With r2SCAN meta-GGA, we obtain for Au2PdMg3Sc3 (No. 189) (remark: metallic, and in good metals electrons carry most of the heat) a Pugh's ductility index (B/G) of 4.76, a longitudinal acoustic velocity of 4.08 km s⁻¹, a sound velocity vT (shear mode) of 1.65 km s⁻¹, a mean sound speed of 1.87 km s⁻¹, a Debye temperature of 206 K and a minimum lattice thermal conductivity κ_min of 0.56 W m-1 K-1.